Y6ScGaN8 (space group R-3m), V_Y^{×} (site 2 of 3), 48-atom cell, chemical potentials of the pure elements
functional: r²SCAN+rVV10
defect formation enthalpy ΔH_f: 9.74 eV

LaCoGeN (space group P4/nmm), (100) surface, 9.6 Å film
functional: v2-sregTM
density of states within about 0.2 eV of the Fermi energy: 0.482 states/eV per atom